First-principles data

Q: What does r2SCAN+rVV10 give for bis(ethylcyclopentadienyl)ruthenium adsorbed on a full inhibitor layer of butylphosphonic acid (bound by BuPO3H2 + OH* → PC4H10O3* + H2O; 4.5 per nm²) on hydroxylated monoclinic ZrO2(-111), with 4.5 bridging OH per nm² (1.33 nm² cell) (remark: the reference layer relaxed to a lower form)?
A: The shortest distance from the molecule's C to an inhibitor's H is 2.61 Å, the height of the precursor's Ru above the undisturbed layer's top heavy atom is 0.9 Å and the net Bader charge of the adsorbed molecule is 0.01 e.

Q: What does r2SCAN+rVV10 give for bis(2,4-dimethylpentadienyl)ruthenium adsorbed on a full inhibitor layer of bis(dimethylamino)dimethylsilane (bound by SiMe2(NMe2)2 → SiC6H17N2* + ½ H2; 1.9 per nm²) on Ru(0001) (clean surface) (1.57 nm² cell)?
A: The shortest distance from the molecule's C to an inhibitor's H is 2.59 Å, the height of the precursor's Ru above the undisturbed layer's top heavy atom is 1.7 Å and the net Bader charge of the adsorbed molecule is 0.00 e.

Q: What does r2SCAN+rVV10 give for tricarbonyl(2,3-dimethylbutadiene)ruthenium adsorbed on a full inhibitor layer of ethanol (bound by EtOH → C2H5O* + ½ H2; 4.7 per nm²) on Cu(111) (clean surface) (1.48 nm² cell)?
A: The shortest distance from the molecule's C to an inhibitor's H is 2.66 Å, the height of the precursor's Ru above the undisturbed layer's top heavy atom is 3.3 Å and the net Bader charge of the adsorbed molecule is -0.02 e.

Q: What does r2SCAN+rVV10 give for tetrakis(dimethylamido)hafnium adsorbed on a full inhibitor layer of aniline (bound by aniline → C6H6N* + H*; 4.5 per nm²), less one molecule per cell, on bare C54-TiSi2(001) (1.57 nm² cell) (remark: the slab has a lower form)?
A: The shortest distance from the molecule's C to an inhibitor's H is 2.51 Å, the height of the precursor's Hf above the undisturbed layer's top heavy atom is 1.4 Å and the net Bader charge of the adsorbed molecule is -0.01 e.

Task: estimate the r2SCAN+rVV10 result for bis(cyclopentadienyl)dihydridomolybdenum adsorbed on a full inhibitor layer of (dimethylamino)trimethylsilane (bound by SiMe3(NMe2) + H* → SiC3H9* + C2H7N; 2.8 per nm²), less one molecule per cell, on amorphous SiO$_2$ surface with an OH density of 4.1 nm⁻² (1.45 nm² cell) (remark: one patch of a glass that a learned potential made; the slab has a lower form).
Answer: shortest distance from the molecule's C to an inhibitor's H 2.64 Å, height of the precursor's Mo above the undisturbed layer's top heavy atom 1.5 Å and net Bader charge of the adsorbed molecule 0.00 e

Q: What does r2SCAN+rVV10 give for bis(cyclopentadienyl)dimethylhafnium adsorbed on a full inhibitor layer of bis(dimethylamino)dimethylsilane (bound by SiMe2(NMe2)2 + H* → SiC4H12N* + C2H7N; 1.7 per nm²) on amorphous HfO2 with 6.7 OH per nm² (1.19 nm² cell) (remark: one patch of a glass that a learned potential made)?
A: The shortest distance from the molecule's C to an inhibitor's H is 2.55 Å, the height of the precursor's Hf above the undisturbed layer's top heavy atom is 1.4 Å and the net Bader charge of the adsorbed molecule is 0.00 e.

Task: estimate the r2SCAN+rVV10 result for Mo(CO)6 adsorbed on a full inhibitor layer of ethanol (bound by EtOH → C2H5O* + ½ H2; 6.7 per nm²) on W(110) (clean surface) (1.48 nm² cell) (remark: it binds more strongly between the inhibitors).
Answer: shortest distance from the molecule's C to an inhibitor's H 2.62 Å, height of the precursor's Mo above the undisturbed layer's top heavy atom 3.5 Å and net Bader charge of the adsorbed molecule -0.07 e

Task: estimate the r2SCAN+rVV10 result for tricarbonyl(trimethylenemethane)ruthenium adsorbed on a full inhibitor layer of acetylacetone (enol) (bound by Hacac + OH* → C5H7O2* + H2O; 3.6 per nm²) on amorphous Al$_2$O$_3$ surface with an OH density of 7.2 nm⁻² (1.11 nm² cell) (remark: one patch of a glass that a learned potential made; the slab has a lower form).
Answer: shortest distance from the molecule's C to an inhibitor's H 2.60 Å, height of the precursor's Ru above the undisturbed layer's top heavy atom 2.5 Å and net Bader charge of the adsorbed molecule -0.01 e